Computed values

Within WC, rhombohedral Ga2Al3Zn3 in R-3m is found to have a density of states within about 0.4 eV of the Fermi energy of 0.326 states/eV per atom.

Within N12, neutral interstitial boron in orthorhombic Sn4CuPd in Fmmm (simulation box of 24 atoms) is found to have a density of states within about 0.4 eV of the Fermi energy of 0.418 states/eV per atom.

Within r2SCAN+D3(BJ), an aluminum-for-tin substitution (site 5 of 5) in monoclinic Sn5Rh3Y2 in P2_1 (1 in every 20 substituted) is found to have a density of states within about 0.4 eV of the Fermi energy of 0.418 states/eV per atom.

Within vdW-DF-C09, a neutral O interstitial in BaIrRhO6 in P312 (27-atom cell) is found to have a density of states within about 0.4 eV of the Fermi energy of 0.640 states/eV per atom.

Within r2SCAN meta-GGA, a neutral germanium monovacancy in tetragonal AuLa2Ge in P4/mmm (simulation box of 32 atoms) is found to have a density of states within about 0.4 eV of the Fermi energy of 0.785 states/eV per atom.

A neutral hafnium monovacancy in cubic VHf3C4 in Pm-3m (simulation box of 32 atoms) was studied in r2SCAN meta-GGA, where its density of states within about 0.4 eV of the Fermi energy equals 0.203 states/eV per atom.

Within LAK, orthorhombic Al2PtRh in Cmmm is found to have a density of states within about 0.4 eV of the Fermi energy of 0.290 states/eV per atom.

rhombohedral Al2Ti5CN2 in R-3m was studied in r2SCAN meta-GGA, where its density of states within about 0.4 eV of the Fermi energy equals 0.427 states/eV per atom.

Within optB88-vdW, rhombohedral Tl13Na3K8 in R-3m is found to have a density of states within about 0.4 eV of the Fermi energy of 0.474 states/eV per atom.

Within DFT (PBEsol), a copper-for-nickel substitution (site 2 of 4) in monoclinic Ni7Sc3P4 in C2/m (1 in every 14 substituted) is found to have a density of states within about 0.4 eV of the Fermi energy of 0.573 states/eV per atom.

Within r2SCAN meta-GGA, a neutral gallium antisite on the ruthenium site in rhombohedral Ga3RuMg2 in R-3m (simulation box of 24 atoms) is found to have a density of states within about 0.4 eV of the Fermi energy of 0.311 states/eV per atom.

Within BEEF-vdW, monoclinic In2Au3Pd in C2/m is found to have a density of states within about 0.4 eV of the Fermi energy of 0.303 states/eV per atom.

A nickel-for-cobalt substitution in trigonal Sn2AuCo in P-3m1 (1 in every 9 substituted) was studied in r2SCAN+rVV10, where its density of states within about 0.4 eV of the Fermi energy equals 0.536 states/eV per atom.

P substituting for N (site 4 of 4) in Hf2Ti5N7 in R-3m (4.76% P) was studied in DFT (PBEsol), where its density of states within about 0.4 eV of the Fermi energy equals 0.391 states/eV per atom.

In substituting for Cu in Pt2CuAl in P4/mmm (25% In) was studied in DFT-LDA, where its density of states within about 0.4 eV of the Fermi energy equals 0.235 states/eV per atom.

Within DFT (PBEsol), a zinc-for-nickel substitution in D011 nickel trialuminide (1 in every 8 substituted) (remark: doubtful) is found to have a density of states within about 0.4 eV of the Fermi energy of 0.284 states/eV per atom.

A neutral magnesium antisite on the barium site (13-fold site) in tetragonal InMgBa4 in P4/mmm (simulation box of 24 atoms) was studied in r2SCAN meta-GGA, where its density of states within about 0.4 eV of the Fermi energy equals 0.967 states/eV per atom.

A neutral yttrium antisite on the magnesium site in trigonal ZnCuPtY3Mg3 in P3 (simulation box of 27 atoms) was studied in HSE06 hybrid DFT, where its density of states within about 0.4 eV of the Fermi energy equals 0.630 states/eV per atom.

Within DFT (PBEsol), rhombohedral ordered In3Se0.75S0.25 in R-3m is found to have a density of states within about 0.4 eV of the Fermi energy of 0.383 states/eV per atom, an ω_max(Γ) of the simulation cell of 160.0 1/cm and a mixing energy relative to In3Se and In3S in the R-3m structure of 2.814 meV/atom.

Within DFT (PBEsol), cubic ZnNi3 in Pm-3m is found to have a density of states within about 0.4 eV of the Fermi energy of 1.226 states/eV per atom, a spin polarisation near the Fermi level of -33.58 % and a largest single-site spin moment (m_max) of 0.406 μ_B.

I substituting for Te (site 3 of 4) in NbMo2Se2Te4 in P3m1 (1 in 16) was studied in rVV10 (remark: doubtful: the cells may differ in a second way, such as a distortion that only some of them made, so their differences needn't come from the stated change), where its density of states within about 0.4 eV of the Fermi energy equals 0.467 states/eV per atom.

Within HSE06 hybrid DFT, orthorhombic Al6CuPt in Pmmm is found to have a density of states within about 0.4 eV of the Fermi energy of 0.294 states/eV per atom, a G_Hill of 50.01 GPa, a Young's modulus E in the Hill approximation of 129.9 GPa and a Hill-averaged Poisson ratio of 0.299.

Pt3Cu17AuZn3 in C2 was studied in r2SCAN meta-GGA, where its density of states within about 0.4 eV of the Fermi energy equals 0.328 states/eV per atom.

Within optPBE-vdW, trigonal Ni2ScP2 in P-3m1 is found to have a density of states within about 0.4 eV of the Fermi energy of 0.718 states/eV per atom.

In substituting for Sn in LaIrSn in P31m (1 in 9) was studied in mBEEF, where its density of states within about 0.4 eV of the Fermi energy equals 0.588 states/eV per atom.

A bismuth-for-aluminum substitution in B2 rhodium aluminide (1 in every 16 substituted) was studied in HSE06 hybrid DFT, where its density of states within about 0.4 eV of the Fermi energy equals 0.359 states/eV per atom.

tetragonal PbZr2O2 in I4/mmm was studied in v2-sregTM, where its density of states within about 0.4 eV of the Fermi energy equals 0.453 states/eV per atom.

Within MS-B86bl, a lithium-for-gold substitution in rhombohedral Al7Au2Y3 in R-3m (25% Li doping) (remark: doubtful: the cell isn't fully relaxed) is found to have a density of states within about 0.4 eV of the Fermi energy of 0.366 states/eV per atom.

Cd substituting for Al in V6AlSn in Pm-3 (1 in 4) was studied in HSE06 hybrid DFT, where its density of states within about 0.4 eV of the Fermi energy equals 0.792 states/eV per atom.

Within DFT (PBEsol), a neutral germanium monovacancy (site 1 of 2) in rhombohedral ordered Si0.5Ge0.25Sn0.25 in R3m (simulation box of 32 atoms) is found to have a density of states within about 0.4 eV of the Fermi energy of 0.179 states/eV per atom.

Within HISS, LaPtPdAl2 in P4/nmm is found to have a density of states within about 0.4 eV of the Fermi energy of 0.537 states/eV per atom.

A neutral arsenic monovacancy (next to 6 Hf) in trigonal ordered Hf0.5Zr0.5Sb0.5As0.5 in P-3m1 (simulation box of 32 atoms) was studied in r2SCAN meta-GGA, where its density of states within about 0.4 eV of the Fermi energy equals 0.466 states/eV per atom.